Crystal & Symmetry & Method & Magnetization M [μB per atom] \\
\hline
SrCaRu2O8 & No. 164 & r2SCAN & 0.00 \\
CrFe4Ga & No. 74 & r2SCAN & 1.25 \\
BaMg30FeO32 & No. 123 & r2SCAN+U & 0.06 \\
Rb3Sr2PtO6 & C2/m & r2SCAN & 0.00 \\
BaSr4Fe5O15 & P4/mmm & r2SCAN+U & 0.80 \\
YFeC & No. 74 & r2SCAN & 0.00 \\
Rb4CoO4 & No. 137 & r2SCAN+U & 0.00 \\
MnPaPu2O8 & No. 2 & r2SCAN & 1.00 \\
Fr2MnTe2S6 & P-3c1 & r2SCAN+rVV10 & 0.00 \\
K2ReBr2Cl4 & No. 12 & r2SCAN+rVV10 & 0.00 \\
KEu(CO3)2 & No. 15 & r2SCAN & 0.60 \\
Cr3O8 & No. 12 & r2SCAN+U+rVV10 & 0.00 \\
AgZrF6 & No. 2 & r2SCAN & 0.00 \\
Gd2PtAl6Si4 & R-3m & r2SCAN & 1.10 \\
Cs2SrPu2O7 & I4/mmm & r2SCAN & 0.00 \\
Sr2FeN2 & No. 2 & r2SCAN & 0.08 \\
La3PdSn2 & No. 62 & r2SCAN & 0.16 \\
CeHICl & No. 164 & r2SCAN+rVV10 & 0.25 \\
Y2Co5B4 & No. 69 & r2SCAN & 0.04 \\
Li4CoMn3O8 & C2/m & r2SCAN+U & 0.50 \\
Cs2HgOsF6 & No. 12 & r2SCAN & 0.20 \\
CsRbAlF6 & No. 156 & r2SCAN & 0.11 \\
ZrMoCr & No. 74 & r2SCAN & 0.00 \\
Nb8Fe2PdSb4 & No. 121 & r2SCAN & 0.00 \\
MoMnIr2 & No. 123 & r2SCAN & 0.35 \\
UO2At & No. 63 & r2SCAN+rVV10 & 0.00 \\
La2NiAlO6 & No. 12 & r2SCAN+U & 0.10 \\
AgFeCr4Se8 & F-43m & r2SCAN & 0.50 \\
CdMnO2Cl & P21/m & r2SCAN+U & 0.00 \\
Ga2VBr2Cl6 & No. 147 & r2SCAN+U+rVV10 & 0.00 \\
EuZnSi & No. 194 & r2SCAN & 2.34 \\
CaFe2O4 & No. 59 & r2SCAN+U & 0.00 \\